Calculated properties

crystal  space group  system  method  result
ZrPtPd2  P4/mmm  neutral Pt vacancy, 32-atom cell, from the pure elements  PET-MAD-S 1.6 (machine-learned potential)  formation energy E$_f$ 2.48 eV
scandium aluminate perovskite  Pnma  tantalum on the aluminum site (TaAl), with 25% tantalum  sX-LDA  calculated widest gap in the density of states around E$_F$ 4.188 eV; calculated energy gap between occupied and unoccupied states 0.990 eV